Calculated properties

Crystal & Symmetry & System & Method & Remark & Result \\
\hline
clean (0001) surface of ruthenium & - & bis(ethylcyclopentadienyl)ruthenium adsorbed on a full inhibitor layer of 2,2,6,6-tetramethyl-3,5-heptanedione (enol) (bound by Hthd → C11H19O2* + ½ H2; 1.9 per nm²), surface cell area 1.57 nm² & transition-state theory on optB88-vdW//r2SCAN+rVV10 & not checked against measurements; with estimated vibrations & log10[k$_{des}$,mol (s⁻¹)] at 150 °C 9.9; log10[k$_{des}$,mol (s⁻¹)] at 250 °C 11.5; log10[k$_{des}$,mol (s⁻¹)] at 350 °C 12.6 \\
Cu$_2$O(100) surface bearing 5.6 bridging OH groups per nm², representing the native oxide of copper & - & reaction [C5H7O2]* + MoCl5 → Cl* + [C5H7O2]MoCl4* at a full inhibitor layer of acetylacetone (enol) (bound by Hacac + OH* → C5H7O2* + H2O; 2.8 per nm²), less one molecule per cell,, 10 Pa gas pressure, 1.43 nm² cell & transition-state theory on optB88-vdW//r2SCAN+rVV10 & not checked against measurements; its electronic state is in doubt; other bonds change too; the product can fall back, so it assumes a further step that takes 1 s; with estimated vibrations & common logarithm of the net per-site reaction rate in s⁻¹ at 250 °C, competition from other reactions ignored -9.4; common logarithm of the net per-site reaction rate in s⁻¹ at 400 °C, competition from other reactions ignored -7.3; common logarithm of the net per-site reaction rate in s⁻¹ at 550 °C, competition from other reactions ignored -6.1 \\
reaction Co(acac)2* + H* → Co(acac)* + Hacac* on Si-terminated CoSi2(111) & - & Hacac: acetylacetone (enol), acac: acetylacetonate & harmonic transition-state theory on optB88-vdW//rev-vdW-DF2 & the same calculation in rev-vdW-DF2 missed its lab check on barriers; a lower path, on which other bonds change too, may exist; only an estimate, as no saddle converged & log10 of the forward reaction rate per site in s⁻¹ at unit coverages and 200 °C 5.3; log10 of the forward reaction rate per site in s⁻¹ at unit coverages and 300 °C 7.2; log10 of the forward reaction rate per site in s⁻¹ at unit coverages and 400 °C 8.5; log10 of the site-normalized backward rate constant in s⁻¹ at unit coverages, 300 °C 5.2 \\
gas-phase reaction In(OMe) → In + OMe & - & - & a collision-limit estimate on ωB97M-V//PBE0-D3(BJ) & not checked against measurements; spin-orbit coupling is treated only roughly & log10(k∞,max/s⁻¹) at 200 °C -20.5; log10(k∞,max/s⁻¹) at 300 °C -14.2; log10(k∞,max/s⁻¹) at 400 °C -9.8 \\
amorphous-phase InGaZnO$_4$ & - & O atom (bonded to 2 In, 1 Ga and 1 Zn; 2.99 Å from the defect) at an O vacancy holding one H (charge -1; as H on metal; the missing O was bonded to 1 In, 1 Ga and 1 Zn; nearest metals Ga at 1.4 Å, In at 1.7 Å, Zn at 2.2 Å, Zn at 3.3 Å and In at 3.5 Å) & r2SCAN meta-GGA & such values missed their lab check; a learned potential made the glass; metals trap two of the electrons, and in HSE06 such forms are almost never as stable as charge +1 & ¹⁷O QCC (C_Q) -1.38 MHz; asymmetry parameter η of the electric field gradient tensor 0.38 \\
amorphous oxide of In and Ga in the atomic ratio 1:2 & - & O atom (bonded to 2 In and 2 Ga; to 2 In and 1 Ga without the defect; 3.97 Å from the defect) at interstitial H (charge -1; as a hydroxyl; nearest metals Ga at 2.5 Å, In at 2.6 Å, Ga at 2.7 Å, In at 2.7 Å and In at 3.5 Å) & HSE06 on r2SCAN geometries & such values missed their lab check; a learned potential made the glass; metals trap two of the electrons, and in HSE06 such forms are almost never as stable as charge +1; includes a lasting rearrangement of the glass & ¹⁷O QCC (C_Q) 3.65 MHz \\
coincidence interface of Si-terminated NiSi2(111) with Ta-terminated WC-type TaN(0001) & - & 7:12 surface unit cells, twist angle 10.9°, in-plane strain in TaN of -1% and -1% & RPBE & not checked against measurements; an idealized interface & W$_{sep}$, cleavage plane in NiSi$_2$ behind its interfacial layer 1.57 J m-2 \\
SiH(OH)$_2$ → Si(OH)$_2$ + H (gas phase) & - & - & B2GP-PLYP-D3(BJ)//ωB97X-D3(BJ) & not checked against measurements & ΔE$_{diss}$(0 K) 1.71 eV \\
wurtzite GaN & P63mc & interstitial Ga, net spin 1 μB at charge +2 and 0 μB at charge +1 & HSE06 hybrid DFT & such values missed their lab check & E$_{rel}$ (q = +2, from the q = +1 geometry) 0.99 eV; E$_{rel}$ (q = +1, from the q = +2 geometry) 0.93 eV \\
ordered Hf$_{0.5}$Zr$_{0.5}$O$_2$ & Cmmm & tantalum in an interstitial position & DD-RSH-CAM & a lower state may be missing; spin-orbit coupling matters here, and is left out; less sure for a partly filled d or f shell; a charge may not be stable; this method missed its lab check & (3+/4+) CTL above the VBM 4.09 eV; (3+/4+) CTL below the CBM 2.36 eV; (2+/3+) CTL above the VBM 4.87 eV; (2+/3+) CTL below the CBM 1.58 eV; (+/2+) CTL above the VBM 4.98 eV; (+/2+) CTL below the CBM 1.47 eV \\
amorphous SiO2 with 4.1 OH per nm² & - & reaction Ru(tmm)(CO)3 → Ru(tmm)(CO)2* + CO (Ru(tmm)(CO)3 = tricarbonyl(trimethylenemethane)ruthenium) at a full inhibitor layer of (tert-butyl)(dimethylamino)dimethylsilane (bound by SiMe2(tBu)(NMe2) + H* → SiC6H15* + C2H7N; 2.1 per nm²), less one molecule per cell,, 1.45 nm² cell & optB88-vdW//r2SCAN+rVV10 & not checked against measurements; one patch of a glass that a learned potential made; the slab has a lower form & ΔE$_{TS}$ (vs. separated reactants) 0.84 eV; transition-state energy relative to the adsorbed state 1.72 eV; TS energy on the inhibited surface relative to that on the uninhibited surface, each at its best site 0.13 eV; reaction energy from the separated reactants to the adsorbed products 0.66 eV; reaction energy from the separated reactants to the separated products 0.93 eV \\
PtSi & Pnma & silicon-site aluminum & DFT (PBEsol) & not checked against measurements; the crystal distorts easily, so it may depend on the cell & relative formation energy of Al (most stable site = 0) under extreme Pt-rich conditions, at which a native defect forms at no energy cost 0.00 eV; relative formation energy of Al (most stable site = 0) under extreme Si-rich conditions, at which a native defect forms at no energy cost 0.00 eV; ΔE$_f$ relative to the most stable Al site (midpoint chemical potentials) 0.00 eV \\
clean Si(001)-2×1 with rebonded SB steps & - & reaction AsH2C(CH3)3(g) → AsHC(CH3)3* + H* (dissociative adsorption) at two neighbouring rebonded atoms at a step's foot (bare Si and bare Si), 4.73 nm² cell & r2SCAN+rVV10 & not checked against measurements; other bonds change too; the steps were kept buckled, though a level form with spins is lower in some methods & energy of adsorption before reaction, with negative values for bound states -1.64 eV \\
gas-phase dissociation Si(nBu)F3⁺ → Si(nBu)F2⁺ + F & - & - & ωB97M-V//ωB97X-D3(BJ) & not checked against measurements & ΔE of dissociation at 0 K 3.65 eV \\
NbLiO$_3$ & R3c & LiNbO$_3$ prototype, fully relaxed shear in the (11$\bar{2}$0)[1$\bar{1}$00] slip system & r2SCAN meta-GGA & - & true shear stress τ at γ = 17.5% 9.11 GPa; true shear stress τ at γ = 19.2% 8.86 GPa; true shear stress τ at γ = 21% 6.84 GPa \\
β-Si3N4 & P63/m & Rh on Si's site, net spin 0 μB at charge +1 and 1 μB at charge 0 & HISS & such values missed their lab check & 0 K emission peak width (FWHM) for capture of a CBM electron by the +1 charge state 0.54 eV \\
isolated neutral Co–Sb atom pair & - & lowest electronic state found, relative to the separated-atom limit & scalar-relativistic Hartree-Fock & not checked against measurements & interaction potential at an internuclear distance of 0.3 Å 8613.9 eV; interaction potential at an internuclear distance of 0.35 Å 5812.7 eV; interaction potential at an internuclear distance of 0.4 Å 4061.7 eV; interaction potential at an internuclear distance of 0.45 Å 2933.2 eV; interaction potential at an internuclear distance of 0.5 Å 2108.2 eV; interaction potential at an internuclear distance of 0.6 Å 1123.4 eV \\
ZnO (space group P6_3mc) doped with 5.9×10²⁰ cm⁻³ of F replacing 1.39% of the O atoms & - & periodic dopants in charge state q = 0, undoped lattice parameters from r2SCAN, w/o SOC & LAK on r2SCAN geometries & not checked against measurements & E$_F$ − E$_C$ 0.827 eV \\
O-covered Ir(111) (0.25 ML, fcc sites, 2×2) & - & C atom (in C4H12NSi; bonded to 3 H and N; one of 2 alike) of reacted SiMe3(NMe2) (split into C4H12NSi (on Ir and O) and CH3 (on O)), coverage = 0.98/nm2 & RPBE ΔSCF on r2SCAN+rVV10 geometries & not checked against measurements; other products may be lower & C 1s binding energy plus the adsorbate-free surface's work function, minus the 1s binding energy of C bonded to 3 H and one N in gas-phase Me3SiNMe2 -0.37 eV \\
rutile TiO$_2$ with 1 Al_Ti and 1 H_i per 8-f.u. cell & - & fully strained (110) epilayer on SnO$_2$, lowest-energy configuration sampled, SG P1, axes as in ideal rutile, a ≤ b & DFT-LDA & the same calculation in r2SCAN+rVV10 missed its lab check; the cell is polar, so this may be a frozen ferroelectric's response; r2SCAN+rVV10 missed a lab check of how strain shifts anatase's soft mode; undoped rutile TiO2 comes out much too soft & frequency of the soft mode polarized along a 81 cm-1; soft-mode frequency along the b axis 62 cm-1; c-axis soft-mode frequency 81 cm-1; soft-mode share of the a-axis lattice permittivity 0.10; fraction of the b-axis ionic permittivity due to the soft mode 0.22; c-axis soft-mode contribution normalized to the c-axis ionic dielectric constant 0.15 \\
OH-terminated amorphous HfO$_2$ (6.7 OH nm⁻²) & - & band of the O-H stretch of hydrogen-bonded OH bonded to Hf (one mode per cell), 1.2 nm² surface cell & r2SCAN+rVV10 & such values missed their lab check in r2SCAN+rVV10; one small patch, and a learned potential made the glass; rough for a hydrogen-bonded group & Morse-corrected vibrational frequency 3440 cm-1 \\
Mo & Im-3m & Te on Mo's site & PBEsol + defect scattering theory & - & dρ_0/dc (c → 0) 6.29 μΩ cm per at.% \\
amorphous AlOF & - & reaction Al* + 3 F* + Hhfac(g) → Al vacancy + AlF2(hfac)(g) + HF(g) at a top Al atom (originally bonded to 4 F and 2 O), in a rebuilt form of the surface, 1.39 nm² cell & r2SCAN+rVV10 & this method missed its lab check on which materials etch; one site of one small amorphous model & net reaction energy per atom removed 4.64 eV \\
isolated neutral Xe–Bi atom pair & - & head-on approach along the lowest potential curve found, at the stated c.m. energy & scalar-relativistic CCSD(T) & not checked against measurements & distance of closest approach at 300 eV 1.072 Å \\
nonpolar orthorhombic Pbcn polymorph of HfO$_2$ in which Al occupies 6.25% and Sc occupies 6.25% of the metal sites while vacancies on 3.12% of the O sites maintain electroneutrality & - & zero stress, one Hf$_{28}$Al$_2$Sc$_2$O$_{62}$ special quasirandom structure (SQS) & r2SCAN+rVV10 & - & effective coordination number of aluminum 4.9; average first-shell bond length of Al 1.863 Å; effective coordination number of hafnium 5.7; average first-shell bond length of Hf 2.076 Å; effective coordination number of scandium 5.3; average first-shell bond length of Sc 2.070 Å \\
the gas-phase ion-pair formation e⁻ + SiMeF3 → SiF3⁻ + CH3⁺ + e⁻ & - & - & PBE0-D3(BJ)//ωB97X-D3(BJ) & not checked against measurements & 0 K thermochemical limit for the reaction 11.93 eV \\
IrSi & Pnma & disorder due to antisite defects, degree of long-range order η = 0.76, 1 for perfect order, 0 for a random alloy & DFT (PBEsol) & the lattice partly rebuilt itself on relaxing; a cell changed shape, which a film might not allow & typical Ir–Ir nearest-neighbor distance 2.76 Å; typical nearest-neighbor distance from Ir to Si 2.36 Å; typical Si–Si nearest-neighbor distance 2.66 Å \\
Mo$_6$LuSe$_8$ & R$\bar{3}$ & geometry optimized at the r²SCAN level & HSE06 hybrid DFT & - & a-axis ρ₀λ figure of merit in the constant-mean-free-path approximation 98.3 ×10⁻¹⁶ Ω m²; ρλ along the c axis at constant λ 25.8 ×10⁻¹⁶ Ω m²; resistivity scaling figure of merit ρλ (constant-λ approximation, from orientation-averaged σ) 50.8 ×10⁻¹⁶ Ω m² \\
Al$_{0.25}$Ga$_{0.75}$N (0001) face covered with adsorbed hydrogen & - & reaction H* + H* → H2(g) (recombinative desorption) at two neighbouring top atoms (Ga-H and Ga-H), three out of four top-layer atoms carry H, 1.04 nm² simulation cell & transition-state theory on HSE06-D3(BJ)//r2SCAN+rVV10 & r2SCAN+rVV10 missed its lab check on barriers; one random arrangement of the alloy & lg(k/s⁻¹) at 700 °C 0.8; lg(k/s⁻¹) at 900 °C 3.2; lg(k/s⁻¹) at 1100 °C 4.9 \\
bare α-Al2O3(0001) & - & C atom (bonded to H and 2 C) of intact adsorbed pyrrole, coverage 0.73 per nm² & r2SCAN ΔSCF on r2SCAN+rVV10 geometries & - & C 1s BE (vs. E$_{vac}$ of the adsorbate-free surface, one-point calibration to experiment) 289.99 eV \\
bare RuAl(110) & - & C atom (bonded to 2 H, N and C; one of 2 alike) of intact adsorbed HNEt2, coverage 1.00 per nm² & RPBE ΔSCF on r2SCAN+rVV10 geometries & its lab check passed, but had no case like this; the hole is probably overscreened in this small cell & C 1s core-level binding energy (CLBE, Fermi-level reference, aligned to one measured peak) 286.19 eV \\
amorphous oxide of In and Zn in the atomic ratio 1:2 & - & O atom (bonded to 2 In and 1 Zn; to 2 In and 2 Zn without the defect; 3.53 Å from the defect) at interstitial H (charge -1; as H on metal; nearest metals Zn at 1.6 Å, In at 2.3 Å, In at 2.5 Å, Zn at 2.8 Å and In at 3.1 Å) & HSE06 on r2SCAN geometries & such values missed their lab check; a learned potential made the glass; the structure isn't a minimum in HSE06; usually not the lowest form at this charge; includes a lasting rearrangement of the glass & ¹⁷O QCC (C_Q) 3.46 MHz \\